First-principles data

GGA-PBEsol predicts that a (100) film of Al$_2$PdTi$_3$ (t$_{film}$ ≈ 10 Å, surface ∥ parent {110}_tet, Ga replacing the outermost Al) has a net magnetic moment μ of 0.17 μ_B/atom.
GGA-PBEsol predicts that the (100) surface plane of MnMgSi (P4/nmm, No. 129) (5.7 Å thick film) has a net magnetic moment μ of 0.77 μ_B/atom.
HSE gives Ir$_2$NpSi$_2$ (P4/nmm, No. 129) (remark: not the ground state) a net magnetic moment μ of 0.78 μ_B/atom.
BEEF-vdW gives Pd$_2$Fe$_5$MnTi$_8$ (I4/mmm, No. 139) a net magnetic moment μ of 0.02 μ_B/atom.
HSE predicts that CoCu$_2$Sr$_2$O$_2$S$_2$ (I4/mmm, No. 139) has a net magnetic moment μ of 0.33 μ_B/atom.
GGA-PBEsol predicts that the (010) surface plane of Ni$_5$Ir (Cm, No. 8) (7.6 Å thick film) has a net magnetic moment μ of 0.66 μ_B/atom.
GGA-PBEsol predicts that the (10$\bar{1}$0) surface plane of C14 Laves phase Ni$_2$U (12.6 Å thick film) (remark: doubtful) has a net magnetic moment μ of 0.45 μ_B/atom.
HSE gives ZrHf3TaCo (Imm2) a net magnetic moment μ of 0.16 μ_B/atom.
r²SCAN gives the (010) surface of Ca2CrNbO6 (P21/c) (11.0 Å film) (remark: not the ground state) a net magnetic moment μ of 0.30 μ_B/atom.
r²SCAN predicts that the (110) surface of TaNbMoMn (P4mm) (6.6 Å film) (remark: doubtful: the cells may be in different spin or electronic states, so their differences needn't come from the stated change) has a net magnetic moment μ of 0.57 μ_B/atom.
HSE predicts that the (001) surface of YNiO3 (Pnma) (10.3 Å film) has a net magnetic moment μ of 0.20 μ_B/atom.
r²SCAN predicts that the (101) surface plane of Au$_4$MnHf (P4/mmm, No. 123) (9.6 Å thick film) has a net magnetic moment μ of 0.72 μ_B/atom.
GGA-PBEsol gives a (010) film of diiron carbide (thickness of about 10 Å, with substitution of the outermost Fe by Cr) a net magnetic moment μ of 0.92 μ_B/atom.
LDA predicts that a sheet of V$_2$TiSe$_6$ (C2/m, No. 12) (1 ML) has a net magnetic moment μ of 0.22 μ_B/atom.
GGA-PBEsol predicts that the (11$\bar{2}$0) surface plane of CoPtGe (P3m1, No. 156) (4.0 Å thick film) has a net magnetic moment μ of 0.56 μ_B/atom.
GGA-PBEsol predicts that the (100) surface plane of Os$_2$GdSi$_2$ (I4/mmm, No. 139) (6.2 Å thick film) has a net magnetic moment μ of 1.42 μ_B/atom.
rMGGAC gives beta-H$_2$CoO$_2$ a net magnetic moment μ of 0.60 μ_B/atom.
HSE gives the (110) surface plane of iron(II) fluoride (C2/m, No. 12) (9.2 Å thick film) (remark: not the ground state) a net magnetic moment μ of 1.33 μ_B/atom.
PBEsol+SOC gives nickel a net magnetic moment μ of 0.61 μ_B/atom. In experiments on it, the saturation moment per atom is 0.6 μB (bulk).
GGA-PBEsol predicts that the (11-20) surface of V2CoNiSi2 (R-3m) (5.7 Å film) has a net magnetic moment μ of 0.39 μ_B/atom.
rVV10 predicts that a sheet of CrV$_2$S$_6$ (C2/m, No. 12) (1 ML) has a net magnetic moment μ of 0.22 μ_B/atom.
r²SCAN predicts that the (10-10) surface of La3CrAl3Ge2 (P-62m) (12.4 Å film) has a net magnetic moment μ of 0.42 μ_B/atom.
HSE gives MnZnF4 (P21/c) (remark: not the ground state) a net magnetic moment μ of 0.83 μ_B/atom.
HSE gives a sheet of Mn$_2$GeI$_6$ (P$\bar{3}$1m, No. 162) (1 ML) (remark: not the ground state) a net magnetic moment μ of 1.11 μ_B/atom.
vdW-DF2 predicts that the (010) surface plane of CoFeSi (Pnma, No. 62) (5.6 Å thick film) has a net magnetic moment μ of 0.95 μ_B/atom.
HSEsol predicts that the (110) surface plane of fluorite neptunium dioxide (9.4 Å thick film) has a net magnetic moment μ of 1.00 μ_B/atom.
TM gives a (001) film of CmAs (slab thickness of about 12 Å) a net magnetic moment μ of 3.50 μ_B/atom.
HSE gives Co$_4$CaAs$_2$ (P4$_2$/mnm, No. 136) (remark: doubtful: the cells may be in different spin or electronic states, so their differences needn't come from the stated change) a net magnetic moment μ of 1.02 μ_B/atom.
HSE gives the (10-10) surface of Pt5Ni (P-62m) (16.3 Å film) (remark: doubtful: the cells may be in different spin or electronic states, so their differences needn't come from the stated change) a net magnetic moment μ of 0.57 μ_B/atom.
v2-sregTM gives a sheet of vanadium diselenide (Cmce, No. 64) (number of layers: 2) a net magnetic moment μ of 0.33 μ_B/atom.
r²SCAN gives Al$_2$Rh$_4$FeAg (P4/mmm, No. 123) a net magnetic moment μ of 0.60 μ_B/atom.
OFR2 gives CrRuIrGa (F-43m) (remark: not the ground state) a net magnetic moment μ of 0.51 μ_B/atom.